Simulation summary

DFT (PBEsol) run on Ti₅Mo (P-1), neutral molybdenum vacancy defect (VMo), 36-atom supercell, Mo-rich conditions finished: formation enthalpy = 2.42 eV
HSE06 hybrid DFT run on Pb₂Sn₂SSe₃(110) (P4mm), 11.9 Å thin film finished: calculated E_gap = 1.12 eV